Computed values

FeRh4Pt [P4/mmm] | r2SCAN | total DOS at the Fermi energy calculated with SOC: 1.10 per eV per atom | cohesive energy with SOC: 5.18 eV atom⁻¹
Pa2ClF8 [C2/m] | r2SCAN | total DOS at the Fermi energy calculated with SOC: 0.53 per eV per atom
Ba5Sn2Bi5 [C2/m] | r²SCAN+rVV10 | total DOS at the Fermi energy calculated with SOC: 0.34 per eV per atom
La2Au6Al [P-3m1] | r2SCAN | total DOS at the Fermi energy calculated with SOC: 0.39 per eV per atom
Mg2Zr2NiPtZn2 [P-4m2] | r2SCAN | total DOS at the Fermi energy calculated with SOC: 0.45 per eV per atom | cohesive energy with SOC: 3.91 eV atom⁻¹
ordered Ti2Sn0.5Ge0.5N [P-6m2] | r2SCAN | total DOS at the Fermi energy calculated with SOC: 0.62 per eV per atom
Pt5Ag3 [C2/m] | r2SCAN | total DOS at the Fermi energy calculated with SOC: 0.80 per eV per atom
Mg5Sn6 [C2/m] | r2SCAN | total DOS at the Fermi energy calculated with SOC: 0.36 per eV per atom